Simulation summary

[r²SCAN+rVV10] double perovskite calcium orthotellurate: density = 4.44 g/cm³, energy above competing phases = -75 meV/atom, cohesive energy = 5.31 eV/atom
[r2SCAN meta-GGA] rhombohedral Mn6Co6Ga3Ge [R3m]: density = 8.30 g/cm³, energy above competing phases = 28 meV/atom, cohesive energy = 4.00 eV/atom, states at Fermi level = 0.34 per eV per atom
[r2SCAN meta-GGA] monoclinic rubidium hydrogen sulfide (RbSH) [P21/m]: density = 2.47 g/cm³, energy above competing phases = -151 meV/atom, cohesive energy = 2.92 eV/atom
[rev-vdW-DF2] Be3N2 [P63/mmc]: density = 2.67 g/cm³, energy above competing phases = 30 meV/atom; vs lab value: density = 2.71 g/cm³ (β, hexagonal, theoretical density)
[r2SCAN meta-GGA] tetragonal NdCoRuSi2 [I-4m2]: density = 7.34 g/cm³, energy above competing phases = 7 meV/atom, states at Fermi level = 0.41 per eV per atom
[r2SCAN meta-GGA] Pd16S7 [I-43m]: density = 8.82 g/cm³, energy above competing phases = -3 meV/atom, cohesive energy = 4.07 eV/atom, states at Fermi level = 0.68 per eV per atom
[r²SCAN+rVV10] BaSnS3 [Pnma]: density = 4.78 g/cm³, energy above competing phases = -18 meV/atom, cohesive energy = 4.33 eV/atom; vs lab value: BaSnS3 (monoclinic): density = 4.14 g/cm³ (experimental)
[r²SCAN+U] cubic Ni4TiGeO8 [F-43m]: density = 5.62 g/cm³, energy above competing phases = 2 meV/atom
[r2SCAN meta-GGA] tetragonal GeNbO4 [I41/amd]: density = 5.53 g/cm³, energy above competing phases = 216 meV/atom, cohesive energy = 5.76 eV/atom
[r²SCAN+U] MnGa2O4 [Fd-3m]: density = 5.68 g/cm³, energy above competing phases = -48 meV/atom
[r2SCAN meta-GGA] rhombohedral La3TbO6 [R-3]: density = 6.34 g/cm³, energy above competing phases = 7 meV/atom
[r2SCAN meta-GGA] orthorhombic Ba3Pd6In5 [Immm]: density = 8.03 g/cm³, energy above competing phases = 49 meV/atom, cohesive energy = 3.70 eV/atom, states at Fermi level = 0.48 per eV per atom
[r²SCAN+rVV10] monoclinic Sc3Bi2Te [C2/m]: density = 7.16 g/cm³, energy above competing phases = 18 meV/atom, cohesive energy = 4.37 eV/atom, states at Fermi level = 0.39 per eV per atom
[r²SCAN+rVV10] cubic La3ZnCl3 [I4132]: density = 4.68 g/cm³, energy above competing phases = 71 meV/atom, cohesive energy = 4.30 eV/atom, states at Fermi level = 0.67 per eV per atom
[r²SCAN+rVV10] tetragonal Zr3GeO8 [I-42m]: density = 6.00 g/cm³, energy above competing phases = 0 meV/atom, cohesive energy = 7.04 eV/atom
[r²SCAN+rVV10] tetragonal CuZn2AlTe4 [I-4]: density = 5.51 g/cm³, energy above competing phases = 1 meV/atom, cohesive energy = 3.12 eV/atom